{"formula": "Al1 Cu1 Mg2 Se4", "sg": "I4̄2m", "xc": "a fit to the RPA's screening (on r2SCAN's bands)", "inverse screening length [Å⁻¹]": 1.18}
{"formula": "ThCr2Si2-type LaCo₂Si₂", "xc": "r2SCAN", "mass per unit volume [g cm⁻³]": 6.41, "signed distance to the hull of all other phases (positive above) [meV/atom]": -68, "cohesive energy per atom [eV per atom]": 5.19, "DOS at the Fermi level [per eV per atom]": 0.58}
{"formula": "Al6Ge5", "sg": "R-3c", "xc": "Boltzmann equation in r2SCAN", "ratio of coherence conductivity κ_c to total lattice thermal conductivity κ_L at room temperature (BTE with the r2SCAN functional) [%]": 4.26, "lattice thermal conductivity anisotropy ratio κ_max/κ_min at room temperature (BTE, r2SCAN)": 1.13, "minimum over directions of the lattice thermal conductivity κ_l at room temperature from r2SCAN Boltzmann transport [W m⁻¹ K⁻¹]": 6.21, "mean phonon Γ/ω (r2SCAN, 300 K) [%]": 1.9, "r2SCAN direction-averaged lattice thermal conductivity κ_L at room temperature [W m⁻¹ K⁻¹]": 6.48}
{"formula": "MgMnPd6", "sg": "I4mm", "xc": "r2SCAN", "remark": "the magnetic order is undecided", "total magnetic moment per atom [μB/atom]": 0.7}
{"formula": "Ni1 S4 Y5", "sg": "C2/m", "case": "(101) face, non-spin-polarized", "xc": "r2SCAN", "surface energy [J m⁻²]": 0.8}
{"formula": "monoclinic strontium metaniobate", "xc": "r2SCAN", "κ_L along a at room temperature (BTE, r2SCAN) [W m⁻¹ K⁻¹]": 4.99, "r2SCAN lattice thermal conductivity κ_L in the b direction at room temperature from the phonon Boltzmann equation [W m⁻¹ K⁻¹]": 3.65, "κ_L along c at room temperature (r2SCAN-BTE) [W m⁻¹ K⁻¹]": 3.65, "r2SCAN BTE mean free path Λ_50 at 50% thermal conductivity accumulation at room temperature [nm]": 22.4, "κ_L (avg., isotopically pure, 300 K, r2SCAN-BTE) [W m⁻¹ K⁻¹]": 4.10, "proportion of heat-carrying phonon scattering due to four-phonon interactions in an r2SCAN BTE calculation at room temperature [%]": 4.0}
{"formula": "Cu1 La3 Se7 Si1", "sg": "P6₃", "xc": "perturbation theory (r2SCAN)", "high-frequency dielectric constant used as input to AMSET": 7.6}
{"formula": "LiY2AlO", "sg": "P4/mmm", "xc": "Boltzmann equation in r2SCAN", "remark": "without scattering by electrons; metallic, and in good metals electrons carry most of the heat; the lattice part leaves out scattering by electrons, so may be too high", "lattice thermal conductivity anisotropy ratio κ_max/κ_min at room temperature (BTE, r2SCAN)": 1.35, "minimum over directions of the lattice thermal conductivity κ_l at room temperature from r2SCAN Boltzmann transport [W m⁻¹ K⁻¹]": 8.34, "r2SCAN direction-averaged lattice thermal conductivity κ_L at room temperature [W m⁻¹ K⁻¹]": 10.28}